| compound | system | theory | remark | piezoelectric charge coefficient (d33) [pm/V] | piezoelectric charge coefficient (d31) [pm/V] | piezoelectric charge coefficient (d15) [pm/V] | thin-film piezoelectric coefficient d33,f along c, substrate-clamped [pm/V] |
|---|---|---|---|---|---|---|---|
| wurtzite ZnO with Cd on 41.7% of the cation sites | stress-free, one quasi-random Zn28Cd20O48 cell, single domain | hybrid DFT (HSE06) | the same calculation in r2SCAN+rVV10 missed its lab check | 16.2 | -7.6 | -14.2 | 7.49 |
| wurtzite AlN with Ga on 12.5% of the cation sites and Gd on 12.5% of the cation sites | stress-free, one quasi-random Al36Ga6Gd6N48 cell, single domain | DFT (r2SCAN) | the same calculation in r2SCAN+rVV10 missed its lab check | 6.9 | -3.0 | -4.1 | 4.67 |